Relaxed structures from a DFT study of Mg on Si's site at the C core of the basal 30° Shockley partial in SiC (P63mc)

They can include metastable forms and reference structures, such as a clean host or a free molecule. Learned potentials proposed many of the starting structures, and made any amorphous part.

The defect in the dipole's cell (C448MgSi447), relaxed in r2SCAN:
896
Lattice="19.1785 -20.1684 -0.681 18.2296 20.1684 0.7312 0 0 12.3107" pbc="T T T"
C 20.716 -0.312 0.022
Si 17.148 0.31 0.038
Si 20.818 -2.201 0.141
C 15.402 -0.335 0.092
Si 11.856 0.262 0.058
C 17.266 -17.958 0.184
Si 20.83 -17.333 0.187
C 20.882 -15.442 0.244
C 20.898 -5.353 0.246
Si 19.105 -4.73 0.233
C 19.056 -2.835 0.164
C 24.44 -2.797 0.194
Si 15.492 -2.221 0.196
Si 26.219 -2.157 0.216
C 15.55 -15.435 0.281
Si 19.112 -14.809 0.255
C 19.138 -12.914 0.288
C 24.496 -12.925 0.311
Si 15.585 -12.287 0.323
Si 20.925 -12.291 0.289
C 15.591 -10.405 0.324
C 20.93 -10.398 0.302
Si 17.369 -9.773 0.302
Si 22.714 -9.764 0.324
C 17.362 -7.881 0.286
C 22.706 -7.86 0.319
Si 15.582 -7.262 0.3
Si 20.918 -7.246 0.286
C 15.564 -5.379 0.273
Si 13.782 -4.759 0.31
Si 24.474 -4.7 0.282
C 13.746 -2.871 0.273
Si 10.244 -2.318 0.33
C 13.804 -12.905 0.363
C 10.256 -10.393 0.427
C 26.284 -10.394 0.381
Si 12.036 -9.774 0.375
C 12.033 -7.896 0.356
Si 10.252 -7.286 0.416
Si 26.284 -7.217 0.393
C 10.248 -5.418 0.418
C 26.28 -5.3 0.36
Si 28.07 -9.771 0.453
C 28.066 -7.853 0.477
Si 8.477 -4.787 0.49
Si 29.894 -4.705 0.539
C 8.48 -2.913 0.523
Si 8.625 0.238 0.54
C 31.671 -5.348 0.593
C 29.934 -2.8 0.595
Si 4.996 -2.224 0.64
C 3.215 -2.847 0.658
Si 31.752 -2.197 0.681
C 5.067 -0.331 0.735
C 31.868 -0.298 0.825
Si 3.322 0.312 0.766
Si 35.42 0.321 0.829
C 8.704 2.038 0.823
Si 30.146 0.358 0.891
C 3.414 2.202 0.861
Si 7.028 2.772 0.897
C 30.206 2.244 1.02
Si 33.742 2.847 0.955
C 7.084 4.684 0.995
Si 5.307 5.335 0.961
Si 7.107 7.866 1.042
Si 28.493 2.969 1.145
Si 32.02 5.377 1.067
C 10.699 7.237 1.113
C 28.486 4.817 1.165
Si 10.686 5.31 1.152
Si 26.707 5.423 1.246
C 26.708 7.295 1.235
Si 12.472 7.857 1.21
Si 28.487 7.906 1.173
C 12.468 9.762 1.219
Si 24.925 10.399 1.228
C 24.928 12.277 1.221
Si 12.472 12.92 1.248
C 24.996 2.258 1.327
C 12.497 4.679 1.278
C 23.183 4.754 1.329
Si 16.075 5.346 1.339
C 16.054 7.245 1.291
C 21.384 7.264 1.315
Si 17.826 7.875 1.311
Si 23.152 7.898 1.288
C 17.818 9.765 1.295
C 23.149 9.774 1.267
Si 14.249 10.39 1.265
Si 19.595 10.398 1.294
C 14.254 12.294 1.282
C 19.602 12.291 1.298
Si 17.827 12.914 1.307
Si 23.157 12.907 1.268
C 17.851 14.804 1.335
C 23.171 14.786 1.296
Si 16.08 15.437 1.334
Si 21.409 15.43 1.332
C 14.375 2.186 1.424
C 19.713 2.215 1.437
Si 12.544 2.768 1.402
Si 17.921 2.836 1.436
Si 23.215 2.87 1.382
C 17.869 4.725 1.367
Si 21.401 5.374 1.35
C 16.129 17.333 1.393
Si 17.921 17.962 1.41
C 23.354 -0.298 1.542
Si 19.808 0.32 1.545
Si 25.07 0.369 1.462
C 17.997 19.858 1.487
C 18.065 -0.324 1.583
Si 14.454 0.297 1.604
C 19.924 -17.96 1.712
Si 18.165 -17.328 1.732
C 16.396 -2.849 1.736
C 21.734 -2.822 1.702
Si 18.15 -2.211 1.691
Si 23.502 -2.186 1.698
C 12.673 -0.372 1.688
C 18.212 -15.44 1.789
Si 16.447 -14.804 1.82
Si 21.792 -14.816 1.792
C 21.815 -12.916 1.826
Si 18.252 -12.29 1.832
Si 23.605 -12.295 1.848
C 18.259 -10.402 1.839
Si 20.039 -9.769 1.838
C 14.694 -7.883 1.847
C 20.03 -7.872 1.826
Si 18.247 -7.254 1.818
C 18.226 -5.366 1.783
C 23.582 -5.334 1.823
Si 16.441 -4.74 1.795
Si 21.781 -4.72 1.779
C 27.2 -2.73 1.826
Si 12.829 -2.239 1.803
C 16.469 -12.913 1.853
Si 12.924 -12.274 1.913
C 12.927 -10.4 1.906
C 23.608 -10.395 1.869
Si 14.702 -9.771 1.866
Si 25.393 -9.761 1.914
C 25.386 -7.846 1.922
Si 12.913 -7.266 1.883
Si 23.597 -7.233 1.863
C 12.894 -5.383 1.866
Si 11.113 -4.758 1.94
Si 27.188 -4.668 1.907
C 11.066 -2.838 1.944
Si 9.363 -9.774 1.975
C 9.361 -7.902 1.961
Si 7.588 -7.277 2.02
Si 28.965 -7.228 2.034
C 7.596 -5.405 2.041
C 28.974 -5.317 2.048
Si 5.837 -4.752 2.099
Si 7.662 -2.264 2.107
Si 29.037 -2.177 2.13
Si 32.581 -4.725 2.155
C 5.871 -2.863 2.155
C 32.627 -2.824 2.219
Si 2.346 -2.209 2.208
C 7.813 -0.38 2.178
Si 34.43 -2.203 2.258
C 2.414 -0.315 2.283
Si 0.664 0.318 2.307
Si 6.023 0.287 2.265
C 29.227 -0.287 2.408
C 34.513 -0.307 2.355
Si 32.761 0.331 2.39
C 6.11 2.174 2.429
Si 4.338 2.819 2.418
Si 27.609 0.549 2.493
C 32.843 2.219 2.489
Mg 9.843 2.704 2.507
C 4.388 4.714 2.482
Si 31.099 2.867 2.562
C 31.124 4.75 2.611
Si 8.018 5.329 2.561
C 7.986 7.251 2.584
C 27.607 2.358 2.702
C 9.783 4.821 2.656
Si 29.371 5.42 2.694
C 29.375 7.292 2.703
Si 9.792 7.839 2.656
C 9.786 9.759 2.682
Si 11.568 10.391 2.749
Si 25.835 2.928 2.838
C 25.826 4.792 2.805
Si 13.391 5.327 2.815
C 13.376 7.236 2.768
C 24.043 7.281 2.825
Si 15.151 7.864 2.817
Si 25.816 7.905 2.78
C 15.145 9.761 2.81
C 20.486 9.769 2.832
C 25.815 9.775 2.759
Si 16.924 10.393 2.831
Si 22.26 10.402 2.811
C 11.569 12.304 2.772
C 16.931 12.292 2.842
C 22.266 12.288 2.81
Si 15.153 12.915 2.83
Si 20.494 12.914 2.837
C 22.359 2.23 2.94
C 15.196 4.712 2.88
C 20.529 4.735 2.902
Si 18.743 5.36 2.899
Si 24.049 5.401 2.852
C 18.722 7.254 2.857
Si 20.491 7.884 2.851
C 15.176 14.809 2.858
C 20.514 14.8 2.866
Si 18.748 15.435 2.883
C 18.791 17.329 2.938
C 26.048 -0.255 3.023
C 11.817 2.072 2.967
C 17.052 2.204 2.987
Si 15.248 2.819 2.967
Si 20.576 2.848 2.963
C 15.409 -0.336 3.14
C 20.704 -0.313 3.102
Si 17.152 0.31 3.098
Si 22.444 0.336 3.06
C 19.052 -2.835 3.245
Si 20.814 -2.201 3.22
C 17.265 -17.957 3.261
Si 20.832 -17.333 3.262
C 20.883 -15.442 3.321
Si 19.113 -14.809 3.333
C 15.564 -5.379 3.348
C 20.896 -5.354 3.325
Si 19.103 -4.73 3.312
C 13.745 -2.873 3.333
C 24.447 -2.789 3.271
Si 15.491 -2.222 3.262
Si 26.231 -2.14 3.298
Si 11.844 0.262 3.308
C 15.55 -15.435 3.358
C 13.805 -12.904 3.44
C 19.138 -12.914 3.366
C 24.494 -12.92 3.391
Si 15.585 -12.287 3.399
Si 20.925 -12.291 3.367
C 15.592 -10.405 3.399
C 20.93 -10.398 3.38
Si 17.369 -9.772 3.379
Si 22.714 -9.765 3.402
C 12.033 -7.896 3.433
C 17.362 -7.881 3.362
C 22.705 -7.862 3.397
Si 15.583 -7.262 3.377
Si 20.917 -7.246 3.364
C 26.281 -5.301 3.438
Si 13.783 -4.759 3.384
Si 24.476 -4.696 3.361
C 10.256 -10.392 3.505
C 26.284 -10.394 3.466
Si 12.036 -9.774 3.451
Si 28.071 -9.77 3.529
Si 10.253 -7.287 3.484
Si 26.284 -7.217 3.471
C 10.248 -5.42 3.489
C 28.066 -7.852 3.555
Si 8.477 -4.792 3.579
Si 29.891 -4.702 3.621
C 8.477 -2.921 3.637
Si 10.237 -2.314 3.592
C 31.669 -5.347 3.671
C 3.216 -2.846 3.73
C 29.928 -2.795 3.681
Si 4.998 -2.223 3.71
Si 31.744 -2.191 3.764
C 5.075 -0.33 3.78
Si 8.603 0.243 3.813
Si 3.325 0.312 3.824
C 31.842 -0.293 3.913
Si 35.42 0.321 3.905
C 3.417 2.201 3.938
Si 30.097 0.365 3.997
Si 7.014 2.816 4.009
Si 33.74 2.848 4.032
Si 5.299 5.345 4.038
C 30.199 2.245 4.1
C 7.076 4.704 4.071
Si 32.02 5.377 4.144
Si 7.108 7.867 4.116
C 10.234 -0.508 4.152
C 8.718 2.073 4.245
Si 28.476 2.936 4.236
C 28.482 4.801 4.243
Si 10.695 5.318 4.188
C 10.702 7.242 4.221
C 12.511 4.695 4.348
Si 26.708 5.42 4.325
C 26.708 7.294 4.312
Si 12.475 7.86 4.293
Si 28.486 7.908 4.251
C 12.469 9.764 4.298
C 23.149 9.775 4.344
Si 14.249 10.392 4.342
Si 24.925 10.4 4.305
C 24.928 12.279 4.298
Si 12.471 12.922 4.325
Si 23.157 12.908 4.343
C 24.996 2.261 4.401
Si 12.585 2.79 4.444
C 17.869 4.724 4.447
C 23.182 4.754 4.407
Si 16.075 5.346 4.417
Si 21.401 5.374 4.428
C 16.053 7.246 4.369
C 21.384 7.264 4.392
Si 17.826 7.875 4.388
Si 23.151 7.898 4.366
C 17.818 9.765 4.373
Si 19.595 10.398 4.372
C 14.254 12.295 4.359
C 19.602 12.291 4.376
Si 17.827 12.914 4.385
C 17.851 14.804 4.413
C 23.172 14.789 4.369
Si 16.08 15.437 4.412
Si 21.409 15.43 4.407
Si 25.096 0.373 4.528
C 14.409 2.194 4.536
C 19.712 2.214 4.518
Si 17.92 2.834 4.518
Si 23.218 2.869 4.458
C 16.129 17.333 4.47
Si 17.921 17.963 4.487
C 23.36 -0.291 4.602
Si 19.798 0.319 4.625
C 17.996 19.858 4.565
C 18.047 -0.322 4.665
Si 14.549 0.299 4.679
C 19.926 -17.961 4.788
Si 18.165 -17.33 4.809
C 16.385 -2.845 4.815
C 21.734 -2.821 4.777
Si 18.143 -2.21 4.77
Si 23.501 -2.179 4.772
C 12.867 -0.387 4.77
C 18.212 -15.44 4.866
Si 16.446 -14.804 4.898
Si 21.787 -14.811 4.871
C 16.468 -12.913 4.93
C 21.813 -12.913 4.905
Si 18.251 -12.29 4.91
Si 23.605 -12.295 4.928
C 18.258 -10.402 4.917
C 23.608 -10.395 4.948
Si 14.707 -9.777 4.944
Si 20.038 -9.769 4.916
C 14.706 -7.896 4.925
C 20.029 -7.872 4.904
Si 18.245 -7.253 4.896
Si 23.596 -7.233 4.94
C 12.929 -5.422 4.945
C 18.223 -5.365 4.861
C 23.582 -5.335 4.898
Si 16.436 -4.738 4.873
Si 21.782 -4.719 4.856
C 27.195 -2.733 4.904
Si 12.882 -2.265 4.887
Si 12.924 -12.273 4.989
C 12.928 -10.399 4.983
Si 25.393 -9.76 4.994
C 9.364 -7.894 5.039
C 25.386 -7.845 5.001
Si 12.93 -7.287 4.961
Si 11.155 -4.838 5.016
Si 27.187 -4.665 4.986
C 11.172 -3.012 5.018
Si 9.365 -9.771 5.053
Si 7.588 -7.278 5.099
Si 28.964 -7.228 5.112
C 7.589 -5.409 5.12
C 28.972 -5.318 5.127
Si 5.828 -4.758 5.177
Si 32.582 -4.725 5.232
C 5.841 -2.874 5.234
Si 7.604 -2.26 5.188
Si 29.019 -2.153 5.217
C 32.631 -2.826 5.293
Si 2.353 -2.21 5.285
Si 34.431 -2.203 5.334
C 7.612 -0.368 5.286
C 2.431 -0.315 5.359
C 34.517 -0.307 5.427
Si 0.671 0.317 5.383
Si 5.926 0.303 5.353
C 29.153 -0.26 5.498
Si 32.768 0.332 5.459
C 6.081 2.188 5.519
Si 4.32 2.833 5.501
C 32.843 2.221 5.564
Si 31.097 2.868 5.636
C 4.381 4.722 5.561
Si 8.007 5.309 5.631
Si 9.826 2.751 5.681
C 9.803 4.661 5.706
C 31.124 4.752 5.687
C 8.009 7.226 5.66
Si 9.798 7.856 5.735
C 27.588 2.372 5.779
Si 29.371 5.423 5.764
C 13.379 7.234 5.85
C 29.376 7.295 5.777
C 9.785 9.765 5.763
C 25.816 9.777 5.836
Si 11.569 10.393 5.826
C 10.247 -0.516 5.894
Si 25.834 2.933 5.909
C 25.821 4.798 5.883
Si 13.394 5.327 5.889
Si 24.048 5.403 5.929
C 18.723 7.255 5.934
C 24.042 7.284 5.903
Si 15.154 7.865 5.897
Si 20.492 7.885 5.929
Si 25.816 7.906 5.857
C 15.145 9.761 5.888
C 20.486 9.77 5.91
Si 16.924 10.393 5.909
Si 22.261 10.403 5.888
C 11.569 12.304 5.85
C 16.931 12.291 5.919
C 22.267 12.29 5.887
Si 15.152 12.914 5.907
Si 20.495 12.914 5.915
C 15.177 14.808 5.936
C 20.516 14.801 5.943
C 11.657 2.152 5.974
C 22.364 2.229 6.019
Si 20.579 2.847 6.041
C 15.198 4.716 5.965
C 20.531 4.735 5.98
Si 18.745 5.36 5.977
Si 18.749 15.435 5.961
C 18.794 17.33 6.016
C 25.949 -0.286 6.065
Si 22.454 0.336 6.129
Si 27.587 0.555 6.139
C 17.059 2.206 6.078
Si 15.26 2.825 6.055
C 20.711 -0.313 6.178
Si 11.876 0.263 6.205
Si 17.153 0.311 6.2
C 17.263 -17.958 6.337
Si 20.828 -17.333 6.342
C 19.054 -2.835 6.32
C 24.432 -2.801 6.348
Si 20.816 -2.201 6.296
C 15.409 -0.334 6.258
C 15.549 -15.435 6.436
C 20.882 -15.443 6.399
Si 19.112 -14.809 6.411
C 19.138 -12.914 6.444
Si 20.924 -12.291 6.445
C 17.362 -7.881 6.441
Si 20.917 -7.246 6.442
C 15.564 -5.379 6.43
C 20.897 -5.354 6.402
Si 19.104 -4.73 6.389
Si 24.471 -4.7 6.438
C 13.748 -2.871 6.437
Si 15.494 -2.22 6.356
Si 26.206 -2.144 6.362
C 13.803 -12.904 6.518
C 24.5 -12.927 6.468
Si 15.584 -12.287 6.478
C 15.591 -10.405 6.48
C 20.93 -10.398 6.458
C 26.286 -10.402 6.541
Si 12.037 -9.774 6.531
Si 17.369 -9.772 6.457
Si 22.713 -9.765 6.48
C 12.033 -7.895 6.511
C 22.705 -7.861 6.475
Si 15.583 -7.262 6.455
Si 26.283 -7.215 6.55
C 26.279 -5.299 6.517
Si 13.783 -4.758 6.469
Si 10.252 -2.317 6.487
C 10.257 -10.393 6.582
Si 28.07 -9.768 6.609
C 28.065 -7.852 6.634
Si 10.253 -7.286 6.571
C 10.25 -5.418 6.574
Si 8.479 -4.787 6.646
C 31.672 -5.348 6.748
Si 29.895 -4.702 6.695
C 8.487 -2.912 6.682
Si 8.669 0.25 6.73
C 3.216 -2.847 6.812
C 29.937 -2.799 6.751
Si 4.997 -2.223 6.796
Si 31.752 -2.194 6.837
C 5.068 -0.331 6.889
Si 3.32 0.311 6.92
C 31.875 -0.297 6.98
Si 35.417 0.321 6.981
C 3.413 2.201 7.019
Si 30.144 0.347 7.053
C 8.85 2.114 7.134
Si 7.049 2.787 7.08
Si 33.739 2.847 7.108
C 7.089 4.685 7.146
Si 5.303 5.335 7.115
C 30.2 2.243 7.174
Si 32.018 5.377 7.221
Si 7.114 7.857 7.194
Si 28.482 2.975 7.297
C 28.489 4.826 7.319
Si 10.7 5.298 7.281
C 10.692 7.216 7.285
Si 28.486 7.906 7.328
C 12.502 4.686 7.426
Si 26.709 5.424 7.4
C 16.056 7.248 7.448
C 26.708 7.297 7.39
Si 12.473 7.851 7.368
Si 23.152 7.898 7.444
C 12.465 9.756 7.375
C 23.149 9.775 7.422
Si 14.248 10.388 7.42
Si 19.595 10.399 7.45
Si 24.925 10.399 7.383
C 14.252 12.292 7.437
C 24.928 12.277 7.376
Si 12.472 12.921 7.403
Si 23.157 12.907 7.423
C 25.002 2.252 7.481
Si 12.532 2.785 7.525
Si 23.224 2.867 7.537
C 17.871 4.727 7.526
C 23.184 4.752 7.485
Si 16.078 5.351 7.496
Si 21.403 5.373 7.506
C 21.385 7.264 7.47
Si 17.828 7.876 7.467
C 17.819 9.766 7.451
C 19.602 12.292 7.454
Si 17.826 12.914 7.462
C 17.85 14.804 7.49
C 23.172 14.789 7.451
Si 16.08 15.437 7.489
Si 21.408 15.43 7.487
C 16.127 17.334 7.547
Si 25.072 0.355 7.609
C 14.352 2.189 7.594
C 19.718 2.215 7.598
Si 17.927 2.837 7.599
Si 17.919 17.962 7.564
C 17.994 19.858 7.639
C 18.069 -0.324 7.744
C 23.348 -0.299 7.697
Si 19.812 0.32 7.704
Si 18.152 -2.211 7.849
Si 14.456 0.298 7.766
C 19.919 -17.96 7.864
Si 18.162 -17.329 7.885
C 18.21 -15.44 7.943
Si 21.791 -14.817 7.948
C 18.227 -5.366 7.939
Si 21.781 -4.72 7.935
C 16.398 -2.849 7.894
C 21.732 -2.824 7.857
Si 23.5 -2.185 7.853
C 12.668 -0.355 7.856
Si 16.445 -14.804 7.975
C 16.468 -12.914 8.008
C 21.816 -12.917 7.981
Si 18.251 -12.29 7.988
Si 23.607 -12.297 8.005
C 18.258 -10.402 7.995
C 23.608 -10.396 8.024
Si 14.702 -9.771 8.022
Si 20.038 -9.769 7.994
C 14.694 -7.883 8.003
C 20.03 -7.872 7.982
Si 12.913 -7.267 8.039
Si 18.247 -7.254 7.974
Si 23.596 -7.234 8.019
C 12.895 -5.384 8.023
C 23.582 -5.335 7.979
Si 16.441 -4.74 7.951
C 27.206 -2.72 7.976
Si 12.83 -2.235 7.965
Si 12.924 -12.274 8.068
C 12.927 -10.4 8.061
Si 9.364 -9.775 8.13
Si 25.393 -9.764 8.07
C 9.361 -7.902 8.116
C 25.386 -7.848 8.077
Si 11.114 -4.759 8.096
Si 27.191 -4.659 8.061
C 11.068 -2.836 8.102
Si 7.588 -7.278 8.175
Si 28.965 -7.227 8.189
C 7.596 -5.406 8.194
C 28.975 -5.316 8.204
Si 5.837 -4.752 8.255
Si 32.581 -4.725 8.31
C 5.873 -2.86 8.309
Si 7.664 -2.261 8.261
Si 29.05 -2.164 8.291
C 7.821 -0.372 8.331
C 32.629 -2.825 8.374
Si 2.344 -2.21 8.362
Si 34.431 -2.203 8.413
C 2.409 -0.316 8.435
Si 6.021 0.284 8.418
C 34.518 -0.307 8.51
Si 0.66 0.318 8.46
Si 32.766 0.33 8.544
Si 27.638 0.55 8.511
C 29.274 -0.293 8.596
C 6.115 2.171 8.582
C 32.843 2.219 8.643
Si 4.337 2.817 8.573
C 4.39 4.712 8.637
Si 31.098 2.865 8.713
Si 8.001 5.304 8.714
C 8.007 7.221 8.74
Si 9.784 2.728 8.765
C 9.793 4.646 8.784
C 31.124 4.75 8.767
Si 29.371 5.421 8.848
Si 9.793 7.845 8.812
C 9.785 9.757 8.838
C 27.622 2.368 8.863
C 13.377 7.231 8.924
C 29.375 7.294 8.86
Si 25.816 7.905 8.935
C 25.815 9.775 8.915
Si 11.568 10.389 8.904
C 11.568 12.302 8.928
Si 25.853 2.923 8.986
C 15.194 4.714 9.036
C 25.828 4.791 8.959
Si 13.393 5.326 8.969
Si 24.053 5.399 9.006
C 18.724 7.255 9.013
C 24.044 7.281 8.98
Si 15.153 7.864 8.974
Si 20.493 7.885 9.007
C 15.144 9.76 8.966
C 20.486 9.77 8.987
Si 16.924 10.393 8.987
Si 22.261 10.402 8.966
C 16.931 12.291 8.997
C 22.266 12.288 8.964
Si 15.152 12.913 8.985
Si 20.494 12.914 8.992
C 15.177 14.808 9.014
C 20.514 14.8 9.02
Si 18.747 15.434 9.038
C 11.611 2.135 9.066
C 17.044 2.205 9.144
C 22.366 2.229 9.097
Si 15.239 2.823 9.122
Si 20.582 2.848 9.12
C 20.532 4.735 9.058
Si 18.746 5.361 9.056
C 18.79 17.328 9.093
C 26.064 -0.247 9.169
Si 22.454 0.336 9.216
C 15.408 -0.336 9.298
C 20.712 -0.313 9.263
Si 17.152 0.31 9.255
C 17.265 -17.958 9.416
Si 20.826 -17.333 9.414
C 19.055 -2.836 9.401
C 24.45 -2.788 9.424
Si 15.492 -2.223 9.419
Si 20.817 -2.201 9.377
Si 26.235 -2.126 9.442
C 15.55 -15.435 9.514
C 20.881 -15.443 9.476
Si 19.112 -14.809 9.487
C 19.137 -12.914 9.521
C 24.497 -12.924 9.545
Si 20.925 -12.291 9.522
C 20.93 -10.398 9.535
Si 17.369 -9.772 9.534
C 17.362 -7.881 9.517
Si 15.582 -7.262 9.532
Si 20.917 -7.246 9.52
C 15.564 -5.378 9.504
C 20.897 -5.354 9.481
Si 13.782 -4.758 9.541
Si 19.105 -4.73 9.468
Si 24.478 -4.694 9.514
C 13.744 -2.87 9.491
Si 11.792 0.254 9.456
C 13.804 -12.905 9.596
Si 15.585 -12.287 9.555
C 15.591 -10.405 9.554
C 26.286 -10.402 9.618
Si 12.036 -9.775 9.607
Si 22.713 -9.766 9.557
C 12.033 -7.897 9.588
C 22.704 -7.862 9.553
Si 10.252 -7.288 9.639
Si 26.284 -7.215 9.624
C 10.248 -5.421 9.644
C 26.282 -5.298 9.591
C 10.256 -10.393 9.661
Si 28.069 -9.769 9.685
C 28.065 -7.853 9.709
Si 8.476 -4.795 9.733
Si 10.228 -2.319 9.748
C 31.672 -5.35 9.826
Si 29.894 -4.706 9.776
C 8.473 -2.927 9.788
C 29.936 -2.804 9.839
C 3.214 -2.848 9.883
Si 4.994 -2.224 9.864
Si 31.751 -2.192 9.92
C 5.067 -0.332 9.928
Si 3.32 0.311 9.975
Si 8.587 0.256 9.976
C 31.864 -0.295 10.076
Si 35.421 0.321 10.062
Si 30.122 0.356 10.133
C 3.407 2.2 10.084
C 8.8 2.131 10.197
Si 7.025 2.797 10.163
Si 33.741 2.847 10.186
C 7.078 4.693 10.227
Si 5.299 5.339 10.195
C 10.214 -0.512 10.307
C 30.21 2.24 10.259
Si 32.02 5.377 10.298
Si 7.112 7.856 10.276
Si 28.489 2.935 10.375
C 28.486 4.801 10.403
Si 10.694 5.29 10.367
C 10.69 7.211 10.359
Si 12.472 7.847 10.447
Si 28.486 7.907 10.407
C 12.502 4.687 10.5
Si 26.711 5.417 10.477
C 16.054 7.245 10.524
C 21.385 7.264 10.548
C 26.709 7.292 10.468
Si 17.827 7.875 10.544
Si 23.153 7.897 10.521
C 12.464 9.753 10.453
C 17.818 9.765 10.528
C 23.15 9.775 10.5
Si 14.247 10.387 10.498
Si 19.595 10.398 10.527
Si 24.925 10.4 10.46
C 14.252 12.291 10.515
C 19.602 12.291 10.532
C 24.928 12.278 10.453
Si 12.472 12.92 10.481
Si 17.826 12.913 10.54
Si 23.157 12.907 10.498
C 23.171 14.788 10.523
C 25.005 2.264 10.556
Si 12.527 2.793 10.609
Si 23.224 2.869 10.613
C 17.868 4.725 10.601
C 23.185 4.753 10.562
Si 16.074 5.347 10.573
Si 21.404 5.374 10.583
C 17.851 14.804 10.569
Si 16.081 15.436 10.567
Si 21.408 15.43 10.562
C 16.129 17.333 10.625
Si 17.921 17.962 10.643
Si 25.119 0.381 10.667
C 14.358 2.19 10.665
C 19.713 2.214 10.671
Si 17.92 2.835 10.671
C 17.997 19.857 10.72
C 18.049 -0.323 10.82
C 23.383 -0.29 10.767
Si 14.534 0.297 10.829
Si 19.801 0.319 10.781
C 19.926 -17.961 10.944
C 21.74 -2.82 10.933
Si 18.145 -2.21 10.926
Si 23.509 -2.18 10.926
C 12.844 -0.368 10.914
Si 18.166 -17.33 10.964
C 18.212 -15.44 11.021
Si 21.788 -14.811 11.026
C 18.223 -5.366 11.017
Si 16.436 -4.739 11.029
Si 21.784 -4.718 11.012
C 16.387 -2.846 10.97
Si 12.872 -2.26 11.039
Si 16.446 -14.805 11.053
C 16.468 -12.913 11.086
C 21.813 -12.913 11.059
Si 12.924 -12.274 11.146
Si 18.251 -12.29 11.065
Si 23.605 -12.296 11.083
C 12.927 -10.399 11.139
C 18.258 -10.402 11.072
C 23.608 -10.395 11.102
Si 14.707 -9.777 11.099
Si 20.038 -9.769 11.071
Si 25.393 -9.76 11.146
C 14.705 -7.896 11.08
C 20.029 -7.872 11.06
Si 12.929 -7.287 11.116
Si 18.246 -7.254 11.051
Si 23.597 -7.233 11.094
C 12.927 -5.423 11.099
C 23.584 -5.333 11.053
Si 27.188 -4.666 11.138
C 27.198 -2.731 11.059
Si 9.365 -9.771 11.208
C 9.364 -7.894 11.194
C 25.387 -7.845 11.153
Si 11.153 -4.839 11.17
C 11.167 -3.013 11.171
Si 7.587 -7.279 11.254
Si 28.964 -7.23 11.266
C 7.587 -5.41 11.275
C 28.973 -5.321 11.282
Si 5.825 -4.761 11.333
Si 7.593 -2.263 11.335
Si 32.583 -4.727 11.387
C 5.834 -2.88 11.387
Si 2.352 -2.21 11.44
Si 29.024 -2.167 11.364
C 7.591 -0.39 11.409
C 32.633 -2.828 11.451
Si 34.433 -2.203 11.491
C 2.431 -0.315 11.514
Si 0.672 0.317 11.539
Si 5.917 0.3 11.501
C 29.169 -0.268 11.641
C 34.522 -0.308 11.588
Si 32.776 0.331 11.616
C 6.056 2.186 11.645
Si 4.314 2.83 11.643
C 32.848 2.22 11.722
C 4.38 4.721 11.715
Si 9.76 2.721 11.834
Si 31.105 2.869 11.788
C 31.126 4.751 11.844
Si 8.001 5.304 11.798
C 8.007 7.225 11.82
C 27.596 2.36 11.94
C 9.79 4.647 11.869
Si 29.373 5.421 11.92
C 29.376 7.293 11.935
Si 9.795 7.852 11.888
C 9.784 9.763 11.912
C 10.231 -0.523 12.044
C 25.825 4.794 12.039
C 13.377 7.227 12.002
Si 25.817 7.906 12.012
C 15.144 9.759 12.043
C 25.816 9.777 11.992
Si 11.568 10.391 11.982
Si 22.261 10.402 12.043
C 11.569 12.302 12.005
C 22.267 12.289 12.042
C 11.626 2.15 12.144
Si 25.831 2.933 12.068
C 15.193 4.712 12.114
C 20.531 4.735 12.134
Si 13.387 5.319 12.056
Si 18.745 5.36 12.132
Si 24.049 5.402 12.084
C 18.723 7.255 12.089
C 24.043 7.282 12.058
Si 15.152 7.862 12.051
Si 20.492 7.885 12.084
C 20.486 9.77 12.065
Si 16.924 10.392 12.064
C 16.931 12.29 12.075
Si 15.152 12.913 12.063
Si 20.495 12.914 12.07
C 15.177 14.807 12.091
C 20.516 14.8 12.098
Si 18.749 15.435 12.116
Si 27.615 0.55 12.156
C 17.049 2.204 12.219
C 22.365 2.229 12.172
Si 15.246 2.821 12.196
Si 20.579 2.848 12.194
C 18.794 17.33 12.171
C 25.992 -0.277 12.258
Si 22.46 0.337 12.285
